First-principles data

We ran r2SCAN on the Al₂RhLa(0 0 1) surface [Cmcm] (10.9 Å film) and found that its γ_surf is 1.4 J/m2.
We ran r²SCAN+D3(BJ) on the SnAuCa₄N₂(1 1 0) surface [Amm2] (7.1 Å film) and found that its γ_surf is 1.2 J/m2.
We ran rev-vdW-DF2 on the Nb₂HfCN₂(1 1 0) surface [I4mm] (4.4 Å film) (remark: doubtful: it includes the strain energy of another functional's geometry) and found that its γ_surf is 1.8 J/m2.
We ran r2SCAN on the MoVAs₄(0 1 0) surface [Cm] (4.9 Å film) and found that its γ_surf is 1.5 J/m2.
When the AgCsBr₂(0 0 1) surface [P4/nmm] (10.1 Å film) is calculated with HSE06, the γ_surf is 0.1 J/m2.
We ran LDA on the GaAgSTe(0 1 0) surface [Cc] (4.2 Å film) (remark: doubtful: it includes the strain energy of another functional's geometry) and found that its γ_surf is 0.4 J/m2.
When the Sn₂Au₃Sb₂(1 1 0) surface [C2/m] (8.1 Å film) is calculated with PBEsol, the γ_surf is 0.6 J/m2.
When the Zn₂Rh₂Ba(1 0 0) surface [I4/mmm] (9.0 Å film) is calculated with PBEsol, the γ_surf is 1.1 J/m2.
When the (0 1 0) face of gallium orthotantalate (GaTaO₄) [Pnc2] (11.6 Å film) is calculated with HSE06, the γ_surf is 1.9 J/m2.
When the NbTaTi₂C₃(112̄0) surface [R3m] (4.6 Å film) is calculated with PET-OMat-S (machine-learned potential), the γ_surf is 3.0 J/m2.
We ran MACE-MPA-0 (machine-learned potential) on the (110) surface of Zr2PdAl [P4/mmm] (6.4 Å film) and found that its γ_surf is 1.6 J/m2.
When the MnCaSb₂(1 0 0) surface [P4/nmm] (8.6 Å film) is calculated with r2SCAN (remark: not the ground state; doubtful: it includes the strain energy of another functional's geometry), the γ_surf is 0.8 J/m2.
When the In₃Mg₄(0001) surface [P6₃/m] (7.9 Å film) is calculated with r2SCAN, the γ_surf is 0.4 J/m2.
When the Ag₂Au₆Ge(0 1 0) surface [Cmmm] (14.1 Å film) is calculated with LDA (remark: doubtful: it includes the strain energy of another functional's geometry), the γ_surf is 1.4 J/m2.
We ran r2SCAN on the Mo₂Hf₂C₃(0 0 1) surface [C2/m] (15.6 Å film) and found that its γ_surf is 2.4 J/m2.
We ran LDA on the NbTa₇(1 0 0) surface [I4/mmm] (11.6 Å film) (remark: doubtful: it includes the strain energy of another functional's geometry) and found that its γ_surf is 2.8 J/m2.
When the (1 0 0) face of okayamalite (Ca₂B₂SiO₇) (10.6 Å film) is calculated with MACE-MPA-0 (machine-learned potential), the γ_surf is 0.9 J/m2.
We ran r2SCAN on the RuNb₈(1 0 1) surface [I4/mmm] (12.3 Å film) and found that its γ_surf is 2.6 J/m2.
We ran EAM (force field) on the (110) surface of FeCo2 [C2/m] (3.4 Å film) and found that its γ_surf is 2.2 J/m2.
When the Ga₃BN₃P(112̄0) surface [P3m1] (6.4 Å film) is calculated with r2SCAN, the γ_surf is 1.5 J/m2.
When the TaGaSrO₅(1 1 0) surface [C2/c] (10.4 Å film) is calculated with WC (remark: doubtful: it includes the strain energy of another functional's geometry), the γ_surf is 0.9 J/m2.
We ran LDA on the VTi(0 0 1) surface [P4/nmm] (12.9 Å film) (remark: doubtful: it includes the strain energy of another functional's geometry) and found that its γ_surf is 1.7 J/m2.
When the (112̄0) face of barium fluorotitanate (BaTiF₆) [R3̄m] (7.4 Å film) is calculated with vdW-DF3-opt2 (remark: doubtful: it includes the strain energy of another functional's geometry), the γ_surf is 0.3 J/m2.
We ran HSEsol on the Zn₅Au(0 0 1) surface [P2₁/m] (11.3 Å film) (remark: doubtful: it includes the strain energy of another functional's geometry) and found that its γ_surf is 1.0 J/m2.
When the In₂Mg(0 0 1) surface [C2/c] (13.7 Å film) is calculated with vdW-DF3-opt2 (remark: doubtful: it includes the strain energy of another functional's geometry), the γ_surf is 0.6 J/m2.
When the ZnW₄Ta₅(1 0 1) surface [P4/mmm] (6.3 Å film) is calculated with r2SCAN, the γ_surf is 3.5 J/m2.
We ran optB86b-vdW on the (0001) surface of Mg2Ga [P63/mmc] (7.2 Å film) and found that its γ_surf is 0.7 J/m2.
We ran MACE-MPA-0 (machine-learned potential) on the PdTa₂(0 0 1) surface [Fmmm] (12.8 Å film) and found that its γ_surf is 3.0 J/m2.
When the (1 1 0) face of lutetium polonide (LuPo) [Fm3̄m] (6.5 Å film) is calculated with PET-MAD-S 1.6 (machine-learned potential), the γ_surf is 0.6 J/m2.
We ran PET-MAD-S 1.6 (machine-learned potential) on the CuAg₉(1 1 0) surface [P4/m] (18.0 Å film) and found that its γ_surf is 1.2 J/m2.
We ran r²SCAN+SOC on the Zn₂MgSe₂Te(1 0 0) surface [Imm2] (4.1 Å film) (remark: doubtful: it includes the strain energy of another functional's geometry) and found that its γ_surf is 0.3 J/m2.
We ran PBEsol on the VTiNb₂O₈(0 1 0) surface [Imm2] (10.0 Å film) (remark: doubtful: a label or description may not fit the structure that was computed) and found that its γ_surf is 0.8 J/m2.